{"compound": "ordered In0.5Ga0.5Se", "space_group": "P3m1", "system": "two-dimensional structure, 1L", "method": "PBE+D3(BJ)", "mean nearest-neighbour distance [Å]": 2.571, "z_max − z_min of the atomic positions [Å]": 5.133, "a [Å]": 3.886}
{"compound": "monoclinic ZrO2(010) surface", "space_group": "P21/c", "system": "d_slab = 10.5 Å", "method": "revTPSS", "CBM depth below vacuum [eV]": 1.34, "measured": "ZrO2 (phase not stated): electron affinity 2.5 eV"}
{"compound": "BaAlGe", "space_group": "P-6m2", "system": "neutral missing germanium atom, 24-atom supercell", "method": "r2SCAN", "electronic DOS in a window of about ±0.4 eV centered on the Fermi energy [states/eV per atom]": 0.563}
{"compound": "KI", "system": "film, in (001) orientation,, approx. thickness 11 Å, Na instead of the outermost K", "method": "HSE06@PBE", "CBM depth below vacuum [eV]": 2.54}
{"compound": "ThReB4", "space_group": "Cmmm", "method": "PET-MAD-S 1.6 (machine-learned potential)", "ΔHf [eV/atom]": -0.63}
{"compound": "BaSrZrTiO6", "space_group": "F-43m", "method": "PBEsol", "calculated largest spacing between adjacent energy levels near the Fermi level [eV]": 2.386, "calculated occupied-unoccupied gap [eV]": 2.386}
{"compound": "NiCu2(111) surface", "space_group": "Fm-3m", "system": "d_slab = 19.0 Å", "method": "WC", "remark": "doubtful: it includes the strain energy of another functional's geometry", "γ_surf [J/m²]": 1.19}
{"compound": "HfZrTiN3", "space_group": "Imm2", "method": "LDA", "remark": "doubtful: it includes the strain energy of another functional's geometry", "ΔHf [eV/atom]": -2.36}
{"compound": "TiSn2S4Se2", "space_group": "C2/m", "method": "LDA", "electronic DOS in a window of about ±0.2 eV centered on the Fermi energy [states/eV per atom]": 0.224}
{"compound": "NbWS2Se2", "space_group": "P-6m2", "system": "neutral niobium-on-tungsten antisite, 24-atom supercell", "method": "rev-vdW-DF2", "remark": "doubtful", "electronic DOS in a window of about ±0.4 eV centered on the Fermi energy [states/eV per atom]": 0.515}
{"compound": "ordered W0.5Mo0.5O2", "space_group": "P-6m2", "system": "scandium incorporated on the tungsten sublattice, substituted fraction x = 1/4", "method": "PBE+D3(BJ)", "a [Å]": 2.864, "c-axis length [Å]": 9.864, "average bond length at the dopant site (6 nearest neighbors) [Å]": 2.111, "relative change in volume per atom [%]": 1.500}
{"compound": "Hf2ZrBC2", "space_group": "P3m1", "system": "tantalum incorporated on the zirconium sublattice, substituted fraction x = 1/4", "method": "vdW-DF2", "electronic DOS in a window of about ±0.4 eV centered on the Fermi energy [states/eV per atom]": 0.247}